Within r²SCAN, an O atom (bonded to 3 In and 1 Zn; 3.38 Å from the defect) at an O vacancy (charge 0; the missing O was bonded to 2 Ga and 1 Zn; nearest metals Ga at 1.5 Å, Ga at 1.6 Å, Zn at 1.9 Å, Zn at 3.1 Å and Ga at 3.7 Å) in amorphous InGaZnO4 of low density (5.24 g/cm³) (remark: such values missed their lab check; a learned potential made the glass; the sign means little, as η is near 1) is found to have a ¹⁷O quadrupolar coupling constant C_Q of 2.53 MHz and a quadrupolar asymmetry parameter η_Q of 0.96.